DFT results

We ran DFT (PBE) on K2PdBr4 [P4/mmm] (remark: doubtful: it includes the strain energy of another functional's geometry) and found that its formation energy per atom is -1.26 eV per atom. In the lab, it shows a formation enthalpy of -908.8 kJ/mol.

We ran DFT-LDA on W2MoSi3Ge3 [C2] and found that its average distance between Si and its 10 nearest neighbours is 2.644 Å and its average distance between Ge and its 10 nearest neighbours is 2.647 Å.